According to harmonic transition-state theory on optB88-vdW//rev-vdW-DF2, conversion of the ring species cyclo[CH(CH3)CH2N(CH3)2SiHO]* to cyclo[CH(CH3)CH2N(CH3)2SiO]* with release of H* onto Ni(111) (remark: the same calculation in rev-vdW-DF2 missed its lab check on barriers) has a log10 of the forward rate constant in s⁻¹ at 200 °C of 13.0, a log10 of the forward rate constant in s⁻¹ at 300 °C of 13.1, a log10 of the forward rate constant in s⁻¹ at 400 °C of 13.1 and a 300 °C reverse rate constant per site at unit coverages, log10(k/s⁻¹) of 10.1.
According to PBE0-D3(BJ)/SMD//B3LYP-D4, the aqueous cleavage of the Si-O bond of Si(CH3)(OH)2-OSiH3 (a cluster model of a low-k organosilicate) by H3PO4 (6 further explicit waters, etchant at 1 mol/L, associative path) (remark: this method missed its lab check; the change with temperature is unreliable) has a log10 of the reaction rate per bond in 1/s from the Eyring equation at 80 °C with 1 M etchant of 0.7 and a log10 of the reaction rate per bond in 1/s from the Eyring equation at 160 °C with 1 M etchant of 1.1.
At the harmonic transition-state theory on rev-vdW-DF2 level, the reaction HCl* → Cl* + H* on Ni-terminated δ-Ni2Si(100) (axes b < a < c) precovered with 2.9 PF3 per nm² (in-plane cell area 1.05 nm²) (remark: this method missed its lab check on clean surfaces' barriers; any barrier to entering the layer is left out) shows a log₁₀ of the reaction probability per gas-surface collision at 300 °C, without blocking by the layer of 0.0.
According to DFT-r2SCAN, an Mn atom replacing Mo at the coincident-lattice interface between tetragonal MoSi2(110) and the Si-terminated (111) face of 3C-SiC (most favorable segregation site, 1 solute per 0.71 nm², supercell with 4:9 surface cells, rotation angle 0.1°, in-plane strains in SiC of -2% and -2.3%) (remark: an idealized interface, with no sites tried inside the SiC) has a nearest Si neighbour distance from the Mn solute of 2.37 Å, a nearest Mo neighbour distance from the Mn solute of 3.02 Å, a Bader charge of the Mn solute of -0.04 e, a magnetic moment of the Mn solute (Hirshfeld) of 0.00 μB and a Voronoi volume of the Mn solute of 12.4 Å^3.
At the ωB97M-V/SMD//B3LYP-D4 level, the second transition state in the aqueous cleavage of the Si-C bond of Si(OH)3-CF3 (a cluster model of a low-k film, as made or after a plasma) by HF (3 further explicit waters, etchant at 1 mol/L, associative path; at this point: Si-C breaks and 3 H transfers) shows a Si-C Wiberg bond order (bond to the leaving group) of 0.11, a central Si atomic charge (IAO) of 1.97 e and an IAO partial charge of the leaving carbon atom of 0.36 e.
According to DFT-HSE06, Si on Ga's site next to interstitial N in wurtzite GaN in P63mc (in its lowest form at each charge) (remark: not checked against measurements) has a lowest principal elastic dipole moment at charge +1 and E_F = E_v (positive sign: defect expands the lattice) of 4.3 eV, an intermediate principal component of the defect elastic dipole in charge state +1, Fermi energy at the valence-band maximum, positive for a defect that expands the host of 6.6 eV and a most positive principal value of the elastic dipole tensor for charge state +1, Fermi level pinned at the VBM (positive for an expansive defect) of 15.9 eV.
At the TASK on r²SCAN geometries level, Pmc21 MgZnO2 doped with 2.6×10^21 cm^-3 Nb on Mg sites (12.5% substitution) (ordered alloy phase, periodic dopants in the neutral charge state, undoped r2SCAN lattice vectors, spin-orbit effects omitted) (remark: the same calculation in HSE06 missed its lab check) shows a rigid-band optical effective mass of the undoped host along the a axis at the same electron density of 0.585 mₑ, a b-axis optical mass m*_opt (undoped host, rigid bands, same electron concentration) of 0.621 mₑ and a c-axis electron conductivity mass of the pristine host under equivalent rigid-band n-type doping of 0.593 mₑ.
According to ωB97M-V/SMD//B3LYP-D4 with 12 explicit outer waters, aqueous [Ce(SO4)(OH)(H2O)7]⁺ (tricapped trigonal prismatic, singlet, ligand bound by 1 sulfuryl O; ligand, in any protonation state: sulfate) has a total IAO charge on the outer water molecules of 0.36 e.